compound  symmetry  system  method  remark  result
Ir_i in amorphous Al₂SiO₅  -  net charge -1, mean of per-cell minimum-energy sites  r²SCAN  this method missed its lab check; a learned potential made the glass  shortest interatomic distance from Ir 2.05 Å
β-Si3N4(0001) with 6.0 NH2 and 6.0 NH per nm²  -  band of the less bonded N-H stretch of hydrogen-bonded NH2 bonded to Hf and Si (one mode per cell) at the reacting site after the step N-HfCl3* + NH3 → N-HfCl2(NH2)* + HCl (earlier: HfCl4 binds at N-H and loses Cl as HCl), 1.5 nm² cell  rev-vdW-DF2  the product may have lower forms  mean bond length ⟨r⟩ of the stretching bonds 1.024 Å
fluorinated anatase TiO2(101), with 5.2 terminal F and 5.2 bridging F per nm², after adsorbing 3.4 HF per nm²  -  A = 1.16 nm² per surface cell  r2SCAN+rVV10  a rebuilt layer, which a real surface needn't reach  mean Bader charge before the modification, lifted surface O bonded to 2 H of the added atoms -1.18 e; post-modification mean Bader charge, lifted surface O bonded to 2 added H -1.20 e; average length on the unmodified surface of the back bonds to Ti that stay intact, for surface O later lifted and bonded to 2 added H 1.966 Å; mean interatomic distance r(O–Ti) in the modified structure for intact back bonds of outward-displaced surface O coordinated by 2 added H 2.076 Å
α-cristobalite SiO₂(101) with a single-silanol density of 4.9 nm⁻²  -  band of the bend of OH bonded to Hf and Si (one mode per cell) at the reacting site after the step O-Hf(OMe)3* + H2O → O-Hf(OH)(OMe)2* + MeOH (earlier: Hf(OMe)4 monomer binds at O-H and loses OMe as MeOH), A_cell = 1.6 nm²  GGA-PBEsol  such values missed their lab check in r2SCAN+rVV10; the product may have lower forms  harmonic frequency 946 cm-1
CuAl₂  I4/mcm  randomly placed Ta atoms on Al sites, c = 6.2/100 per lattice site, or 9% relative to Al sites only  LDA on PBEsol geometries  -  density of states at the Fermi level 0.38 states/(eV atom)
4H-SiC  -  substitutional O on the C site next to a Si antisite on the C site, 4H polytype, charge +1, spin 1/2, on the hexagonal site of C and the quasi-cubic site of C, about Cs symmetry, nucleus: Si with 3 C at 1.87 Å, with the most spin  DD-PBE0 on HSE06 geometries  this charge is never the stable one; the isotropic part lacks core polarization  isotropic ²⁹Si hyperfine parameter A_iso -360 MHz; anisotropic part b of the silicon-29 hyperfine interaction (where A∥ = a + 2b) -62.4 MHz
Ni₃Si  Pm3̄m  vacancy-mediated migration of Ga, substitutional on the Ni site, paired with V_Ni  r²SCAN  not checked against measurements; an upper bound; activation energies built on it missed their lab check  barrier to long-range 3D migration 1.11 eV; highest saddle-point energy for solute jumps, relative to the most stable solute–vacancy pair 0.76 eV
zircon (ZrSiO₄)  -  substitutional F on the O site next to the Si vacancy, charge 0, spin 1/2, about Cs symmetry, nucleus: Zr with 8 O at 2.14 to 2.20 Å, 2.16 Å from the atom with the most spin  HSE  -  ⁹¹Zr quadrupole coupling constant CQ 1.41 MHz; asymmetry parameter η 0.77; spin density integrated over the atom's Voronoi cell -0.018 electrons; s-orbital spin population in the atom's PAW sphere -0.003 electrons; p contribution to the site's PAW-sphere spin magnetisation -0.001 electrons; atomic d spin population ρd (PAW sphere) -0.014 electrons
polar o-Hf₀.₅Zr₀.₅O₂ with 3.12% of the cations replaced by Zn and 1.56% of the O sites left vacant as compensation  -  epitaxially strained to the (111) plane of the polar phase at +2% biaxial strain, in its own lowest-energy orientation, single Zr₁₆Hf₁₅ZnO₆₃ SQS  r2SCAN+rVV10  not checked against measurements  relative energy with respect to the ferroelectric Pca2_1 film 0.0 meV per formula unit
AbbA CaaC AbbA CaaC AbbA-stacked GaSe film 5 layers thick  -  stacking order: bottom → top, anions: uppercase  rev-vdW-DF2  not checked against measurements; sensitive to the choice of valence shells  interlayer binding energy Eb per interface 15.65 meV/Å²
aqueous equilibrium [Bi(SO4)(H2O)6]⁺ + SO4²⁻ ⇌ [Bi(SO4)2(H2O)6]⁻  -  ligand, in any protonation state: sulfate  r2SCAN-D4/SMD//B3LYP-D4 with 12 explicit outer waters  the same calculation in ωB97M-V/SMD missed its lab check; the method's mean absolute error on like measurements is 2.9 log units  log₁₀ K_bind (25 °C) 3.5
wurtzite Zn₀.₆₇Mg₀.₃₃O(0001) sandwiched between short-circuited Re(0001) electrodes  -  film thickness 8 cation layers, ordered zigzag chains of the minor cation, hcp Re constrained to the film's in-plane lattice, one domain  r2SCAN+rVV10  not checked against measurements; an interface reacted; a band edge is near the Fermi level in r2SCAN+rVV10, so carriers may spill into the film  P⊥(mid-film)/P⊥(bulk) 102 %
Hf at the coincidence boundary between Ru (0001) and trigonal α-quartz SiO₂ (0001) terminated by O  -  preferred site, area per solute 0.82 nm², surface cell ratio 13:4, relative rotation 13.9°, residual SiO₂ strain -0.9% / -0.9%  r²SCAN  an idealized interface, with no sites tried inside the SiO2  r_min(Hf–O) measured from the solute 2.06 Å; net Bader charge of the Hf solute 2.29 e; Voronoi volume VV of solute Hf 13.8 Å3
Ru(0001)-p(2×2)-O (θ = 1/4, hcp sites)  -  surface Ru atom (bonded to 9 Ru, and to C of the adsorbate; 1.2 Å below the adsorbate-free surface's top heavy atom) beside reacted ZnMe2 (split into CH3Zn (on Ru) and CH3 (on Ru)), adsorbed at an areal density of 0.99/nm²  r2SCAN on r2SCAN+rVV10 geometries  other products may be lower  ground-state QTAIM charge of Ru 0.14 e; final-state partial charge on Ru from Bader analysis, including the charge of the core hole -0.20 e
a-In-Ga-O (cation ratio In:Ga = 2:1)  -  Ga atom (neighbours O at 1.88, 1.91, 1.96 and 2.21 Å; H at 1.56 Å; nearest metal Ga at 2.79 Å; 1.56 Å from the defect) at interstitial H (charge -1; as H on metal; nearest metals Ga at 1.6 Å, In at 2.1 Å, Ga at 3.0 Å, Ga at 3.1 Å and Ga at 3.4 Å)  r²SCAN  such values missed their lab check; a learned potential made the glass; usually not the lowest form at this charge  NQCC C_Q for Ga-71 12.5 MHz; electric field gradient asymmetry parameter 0.69
amorphous In-Ga-Zn oxide (In:Ga:Zn = 1:4:1)  -  mean spectrum of 8 random O atoms, defect-free, quenched sample 5, 1 eV broadening, energy scale calibrated to ZnO's measured peak  r2SCAN with half a core hole  not checked against measurements; a learned potential made the glass  O K-edge XANES peak cross-section (only peak) 1.11 Mb